First-principles data

Task: estimate the DD-PBE0 on HSE06 geometries result for the C_O-V_O complex in ferroelectric orthorhombic hafnium dioxide (charge -1, spin 1/2, on the O site with 3 Hf at a mean 2.10 Å and the O site with 4 Hf at a mean 2.18 Å, about C1 symmetry, nucleus: Hf with 6 O at 2.09 to 2.21 Å, with the most spin) (remark: hardly checked against measurements for such a metal; this charge is never the stable one; the electron may be partly the host's own; the orbital term is left out, and may be large; the isotropic part lacks core polarization).
Answer: isotropic ¹⁷⁷Hf hyperfine coupling a 296 MHz and axial ¹⁷⁷Hf hyperfine coupling b (A∥ = a + 2b) 16.4 MHz